First-principles data

| Compound | Space group | Theory | Result |
|---|---|---|---|
| Zr2CoCuGe2 | I-42d | r2SCAN meta-GGA | average volume per atom 17 Å^3/atom |
| Zn3As2Se6 | I-43m | r2SCAN meta-GGA | K0 30 GPa |
| Ba2OSe | Pmmn | Meep, on r²SCAN+rVV10 with the gap of HSE06 | wire-grid polarisation extinction ratio for 193 nm light 41.5 dB; wire-grid polarizer transmittance at 193 nm 27 % |
| AlZn2SbS2 | Cmc21 | r2SCAN meta-GGA | crystallographic density Dx 4.23 g cm⁻³; energy relative to competing phases 37 meV atom⁻¹; E_coh per atom 3.21 eV/atom |